CCSD(T) with measured sublimation enthalpies predicts that the reaction 1/4 [CuCl]4(g) + 1/2 HCOOH(g) → Cu(s) + 1/2 CO2(g) + HCl(g) has an enthalpy of reaction at 298 K of 0.15 eV.
LC-ωPBE-D3(BJ)/SMD//B3LYP-D4 gives the aqueous cleavage of the Si-O bond of SiF3-OZr(OH)3 (a cluster model of a silicate of Zr) by water (helped by H3PO4) (3 further explicit waters, etchant at 1 mol/L, an alternative to the lowest path found, associative path) (remark: this method missed its lab check; the metal has fewer neighbors than in many solids, so may react far more easily than its film; the metal may hold too few waters; forms with a further bridge, which can be much lower, were left out) a Gibbs free energy of activation ΔG‡ at 25 °C for the greatest climb from the reactants or any previously reached minimum of 53.5 kJ mol⁻¹.
DFT-r2SCAN predicts that Ti at the La position in hexagonal lanthanum oxide in P-3m1 (total spin moment of 1 μB in the 0 charge state and 0 μB in the -1 charge state, with a metastable structure in the -1 charge state) (remark: from an extrapolated curve; such barriers missed their lab check, and real ones can be far lower) has a classical e⁻ capture barrier (CCD curve crossing, q_initial = 0) of 0.19 eV and an electron capture barrier from Marcus theory (initial charge state 0) of 0.20 eV.
r2SCAN-D4//ωB97X-D3(BJ) gives the gas-phase dissociation BPhCl2 → BCl2 + Ph (remark: not checked against measurements) a 0 K bond dissociation energy of 4.73 eV.
rev-vdW-DF2 predicts that the CF4 adsorbate on Ir(100) (remark: this method missed its lab check) has an adsorption energy ΔE_ads (exothermic negative) of -0.15 eV and a formation energy w.r.t. HF(g) + CH4(g) + H2(g) of 2.36 eV.
DFT-r2SCAN predicts that extra O atom at an interstitial site near the amorphous Al2O3/amorphous InGa3Zn2O8 interface (0.2 Å from interface 1 in a-InGa3Zn2O8, bonded to 1 O for q = +2 and to 2 Ga + 2 Zn for q = -2) (remark: one site in one model; a metastable level in HSE06; the glass itself may hold the carrier; the defect moves or rebonds away from this site; its depth differs with its charge; the same calculation in HSE06 missed its lab check) has a (0/-1) charge transition level above the VBM of amorphous InGa3Zn2O8 of 0.77 eV.
DD-PBE0 on HSE06 geometries gives Mg at the Hf position next to Y at the Hf position in monoclinic hafnium oxide in P2_1/c (charge 0, spin 1/2, about C1 symmetry, nucleus: Hf with 7 O at 2.05 to 2.29 Å, 2.29 Å from the atom with the most spin) a site spin magnetisation (Voronoi-cell integration) of -0.005 electrons.
optB88-vdW//rev-vdW-DF2 gives adsorbed CH3CH(CH3)OH on Ru(0001) bearing 1.3 preadsorbed 1,5-cyclooctadiene (cod) molecules per nm² (1.59 nm² cell, cod: 1,5-cyclooctadiene) (remark: the same calculation in rev-vdW-DF2 missed its lab check on clean surfaces; the clean surface's cell may differ in width) a shift in adsorption energy vs. the clean surface (positive if weaker) of 0.16 eV.
LAK on r2SCAN geometries gives a metal with a share of the trapped electrons at an O vacancy (charge 0) in amorphous In-Ga oxide (In:Ga = 3:1) (remark: such values missed their lab check, which had only other elements; a learned potential made the glass; most sites may ionize in a larger cell; some sites aren't minima in HSE06; some sites include a lasting rearrangement of the glass) a mean abs(C_Q) of ¹¹⁵In over 36 sites where the atom is In of 219 MHz, a magnitude of the ¹¹⁵In NQCC C_Q, lowest of 36 In-occupied sites of 97 MHz, an unsigned quadrupolar coupling C_Q of the ¹¹⁵In nucleus, greatest value among 36 sites where the species is In of 402 MHz, a 1σ variation over 36 In sites in the unsigned ¹¹⁵In NMR quadrupolar coupling C_Q of 72 MHz, a site-averaged magnitude of C_Q for ¹¹⁵In coordinated to 3 O (5 sites) of 311 MHz and a site-averaged magnitude of C_Q for ¹¹⁵In coordinated to 4 O (17 sites) of 208 MHz.
ωB97X-D3(BJ) predicts that the homogeneous gas-phase protolytic reaction between Si(CH3)(OH)3 and H2O producing Si(OH)4 and CH4 has a length of the new silicon–oxygen bond in the first reaction product of 1.64 Å, a Mayer bond order between the newly bonded Si and O atoms in the first product of 1.25, a q_Si (Hirshfeld, product 1) of 0.57 e, a length of the new hydrogen–carbon bond in the second reaction product of 1.10 Å and a Mayer bond order (MBO) of the newly formed H–C bond in the second product of 1.00.
DFT-r2SCAN predicts that silicon (Si) in P6_3/mmc (hexagonal-diamond structure, in tension along [2-1-10], other stresses relaxed) has a volumetric strain at a tensile strain of 1% of 0.6 %, a volumetric strain at a tensile strain of 2.5% of 1.6 %, a volumetric strain at a tensile strain of 5% of 3.1 %, a volumetric strain at a tensile strain of 7.5% of 4.6 %, a volumetric strain at a tensile strain of 10% of 5.8 % and a volumetric strain at a tensile strain of 12.5% of 6.7 %.
ωB97M-V/SMD//B3LYP-D4 gives the aqueous cleavage of the Si-N bond of Si(NH2)(OH)2-NH2 (a cluster model of silicon nitride) by F⁻ with NH4⁺ (3 further explicit waters, etchant at 1 mol/L, its parts already together, associative path) (remark: this method missed its lab check; ωB97M-V's Si-N barriers are far below those from measured etch rates) a gas-phase electronic contribution to the activation free energy at 25 °C of -44.5 kJ mol⁻¹, a solvation contribution to the Gibbs free energy of activation (implicit solvent, 25 °C) of 17.4 kJ mol⁻¹, a ΔZPE‡ at 25 °C of 13.9 kJ mol⁻¹, a ΔH_therm contribution to ΔG‡(25 °C) of -2.8 kJ mol⁻¹ and a −TΔS‡ at 25 °C of 56.8 kJ mol⁻¹.
LDA on r2SCAN+rVV10 geometries predicts that an orthorhombic (Pca2_1) Hf0.5Zr0.5O2(001) ferroelectric capacitor with O-terminated RuO2(100) electrodes at zero bias (8 cation planes thick, ordered alloy, rutile RuO2 strained to fit the film, abrupt single-domain model, polarization counted from cubic fluorite, with 1/2 O removed and 1/2 N added for each outermost cation at its top interface, at the top electrode) (remark: the same calculation in r2SCAN+rVV10 missed its lab check; an electrode reconstructed; sensitive to spin; includes any change in the interface's bonding) has a ΔΦ_B for electrons (P away from electrode − P toward electrode) of 0.87 eV.
r2SCAN+rVV10 predicts that an isolated Sb adatom on a 1T-ZrS2 monolayer (remark: this method missed its lab check on barriers; may depend on the cell and k-mesh) has an adatom migration barrier for hopping in the most favourable direction of 0.276 eV.
DFT-HSE06 gives an added O atom (bonded to 2 Si at 1.59 to 1.73 Å with an angle of 148°; 1.6 Å into the amorphous SiO2 from the interface) at interstitial O (charge -2; 1.6 Å into the amorphous SiO2 from the interface) in a stack of SiO2 on InGaZnO4 (both amorphous) (remark: one small model of the interface; includes a wider rearrangement of the stack; atoms move off their sites) a net charge on O from ground-state IAO population analysis of -0.90 e.
PBEsol ΔSCF on r2SCAN geometries predicts that Hf on Al's site next to Si on Al's site in rhombohedral LaAlO3 in R-3c (charge +2, atom: O with 1 Si at 1.78 Å, 1 Hf at 2.06 Å and 4 La at 2.60 to 2.97 Å, 1.8 Å from the defect) (remark: such values missed their lab check) has an O 1s core-level binding energy shift from the defect-free crystal of 0.91 eV.
optB88-vdW//rev-vdW-DF2 gives the reaction MoCp2Cl2* → Mo(cyclo[CCHCHCHCH])CpCl2* + H* on Mo(110) precovered with 14.3 Zn per nm² (1.75 nm² cell) (remark: the same calculation in rev-vdW-DF2 missed its lab check on clean surfaces' barriers; the barrier may be too high, as the path starts above the reactants' lowest state) an activation energy from the adsorbed reactant of 1.20 eV and an energy of the activated complex relative to the reactant in the gas phase of -0.16 eV.
PBEsol on rescaled r2SCAN geometries gives fluorine trapped by the tantalum vacancy in tantalum hemicarbide (Ta2C) in P-3m1 (F coordinated by 3 Ta) (remark: not checked against measurements) a vacancy trapping energy of interstitial fluorine neglecting zero-point energy (positive when trapping is favorable) of 2.84 eV and a F–vacancy binding energy (relative to interstitial F, positive for attraction, with r2SCAN ZPE correction) of 2.88 eV.
TASK gives an O vacancy with added 2 H near the interface of Al2O3 on 4H-SiC(0001) (0.8 Å from interface 1 on the amorphous Al2O3 side, Si-face (0001) 4H-SiC/Al2O3 interface) (remark: one site in one model; one charge is only metastable; the passivant doesn't stay bonded at the defect; the same calculation in HSE06 missed its lab check) an ε(+4/+2) − E_VBM, 4H-SiC of -0.67 eV and an ε(+3/+2) − E_VBM, 4H-SiC of -1.73 eV.
DFT-HSE06 gives Cr at the Mg position in MgZnO2 (magnesium zinc oxide) in Pmc2_1 (alloy with an ordered atomic arrangement) (remark: a further charge may be stable; this method missed its lab check) a q_max (stable charge states) of 2 e and a lowest value of q among the stable charge states of 0.00 e.
DFT-r2SCAN predicts that Sb substituting for As at an undissociated screw dislocation in gallium arsenide (GaAs) in F-43m (Burgers vector 1/2⟨110⟩, line along ⟨110⟩, core structure: glide set, reconstructed with a double period, one defect per 16.0 Å of line) has a d_min(Sb–X) in bulk, X = any neighboring atom, charge state 0 of 2.59 Å, a Löwdin atomic charge on Sb in the bulk (q = 0) of 0.22 e and a defect-induced volume change upon relaxation in the bulk, charge 0 of 11.3 Å^3.
RPBE ΔSCF on r2SCAN+rVV10 geometries gives a Cl atom (bonded to Si) of intact adsorbed SiCl4 on pristine W(110) (surface coverage 0.88 nm⁻²) (remark: not checked against measurements; at best metastable, as a reacted form is lower; a charge-transfer final state, so the main line may lie higher) a Cl 2p3/2 binding energy shift relative to Cl bonded to Si in gas-phase SiCl4 (work function of the adsorbate-free surface added) of -1.32 eV.
PW6B95-D3(BJ)//ωB97X-D3(BJ) gives the gas-phase abstraction Ni(EtCp)2 + CH3 → Ni(cyclo[C(CH2CH2)CHCHCHCH])(EtCp) + CH4 (remark: the same calculation in ωB97M-V missed its lab check on activation energies; spin-contaminated) an activation enthalpy ΔH‡ at 298 K for the doublet pathway from isolated reactants of 43.6 kJ mol⁻¹.
transition-state theory on rev-vdW-DF2//r2SCAN+rVV10 gives the reaction O-SiH2Me* + H2O → O-SiHMe(OH)* + H2 (co-reactant's ligand exchange; following O-H* + SiH3Me → O-SiH2Me* + H2; the grafted Si is bonded to one O of the surface) on α-cristobalite SiO2(101) with 4.9 single silanols per nm² (1.63 nm² cell) (remark: r2SCAN+rVV10 missed its lab check on barriers) a decadic logarithm of the unimolecular rate constant (s⁻¹) for reaction of the adsorbed complex at 300 °C of 0.0 and a decadic logarithm of the unimolecular rate constant (s⁻¹) for reaction of the adsorbed complex at 400 °C of 1.4.
DFT-HSE06 predicts that C on Si's site next to a vacancy of N in beta-Si3N4 in P63/m (on the N site with 3 Si neighbours at a mean 1.74 Å, net spin 0 μB at charge -1 and 1 μB at charge -2, in a metastable form at charge -2) (remark: such barriers missed their lab check, and real ones can be far lower) has a classical e⁻ capture barrier (CCD curve crossing, q_initial = -1) of 0.09 eV and an electron capture barrier from Marcus theory (initial charge state -1) of 0.09 eV.
HSE06 on r2SCAN geometries gives a Zn atom (bonded to 4 O; 3.42 Å from the defect) at an O vacancy holding two H (charge +2; as one H on metal and a hydroxyl; the missing O was bonded to 1 In and 3 Zn; nearest metals In at 1.9 Å, Zn at 2.2 Å, Zn at 2.2 Å, Zn at 2.3 Å and In at 3.3 Å) in amorphous ternary oxide containing indium and zinc in a mole ratio of 1 to 3 (remark: such values missed their lab check; a learned potential made the glass) a C_Q(⁶⁷Zn) of 15.7 MHz.
PBEsol on r2SCAN+rVV10 geometries predicts that a short-circuited Pt(111)/wurtzite AlN(0001)/Pt(111) capacitor (8 cation planes thick, fcc Pt strained to fit the film, abrupt single-domain model, with 1/3 N removed for each outermost cation at its top interface) (remark: not checked against measurements; an electrode reconstructed) has a change in mean electron barrier of both interfaces on polarization reversal (P_up − P_down) of -0.66 eV and an energy asymmetry between the polar states, E(P_up) − E(P_down) of 0.73 J m-2.
r2SCAN+rVV10//rev-vdW-DF2 gives HF* on Mo3Si(110) (Si-terminated) with 8.9 F per nm² pre-adsorbed (1.35 nm² surface supercell) (remark: the same calculation in rev-vdW-DF2 missed its lab check on clean surfaces; the surface itself rearranges) an adsorption energy ΔE_ads (exothermic negative) of -1.06 eV.
transition-state theory with Eckart tunneling on CCSD(T)//ωB97X-D3(BJ) gives the homogeneous gas-phase protolytic reaction between BCl(OCH3)2 and CH3OH producing B(OCH3)3 and HCl (remark: the same calculation in ωB97M-V missed its lab check on rates) a log10 of the high-pressure-limit rate constant (cm³ molecule⁻¹ s⁻¹) at 100 °C of -19.1, a log10 of the high-pressure-limit rate constant (cm³ molecule⁻¹ s⁻¹) at 200 °C of -18.2, a log10 of the high-pressure-limit rate constant (cm³ molecule⁻¹ s⁻¹) at 300 °C of -17.6 and a log10 of the high-pressure-limit rate constant (cm³ molecule⁻¹ s⁻¹) at 400 °C of -17.1.
TASK predicts that C on Si's site near the interface of pseudomorphic Si0.75Ge0.25 on Si(001) (3.4 Å deep in Si0.75Ge0.25, measured from interface 1) (remark: one site in one model; shallow levels aren't counted) has a charge state with the lowest formation energy at every Fermi level in the Si0.75Ge0.25 gap of 0.00 e.
r2SCAN on HSE06 geometries predicts that Ru at the Ti position in rutile titanium dioxide (charge +3, spin 1/2, about Cs symmetry, nucleus: O with 3 Ti at 1.93 to 2.03 Å, 3.56 Å from the atom with the most spin, mean of 2 alike) has an oxygen-17 quadrupole coupling constant (QCC) of -1.27 MHz and a site spin magnetisation (Voronoi-cell integration) of 0.010 electrons.
RPBE//rev-vdW-DF2 gives the reaction AlH3(N(CH3)3)* → AlH3* + N(CH3)3* on Al-terminated Al3Ta(110) precovered with 15.1 F per nm² (1.4 nm² surface supercell) (remark: the layer has a lower arrangement that the search missed; the surface itself rearranges; counts from the reactant's rearranged layer; the top may be too high, as its layer is in a higher form than the reactant's; the search may have missed a lower arrangement of the layer; may include a further rebuilding of the surface; only an estimate, as no saddle converged; it binds differently on the clean surface) a transition-state destabilisation relative to the clean surface, both energies referenced to the gas (positive = less stable) of 0.50 eV.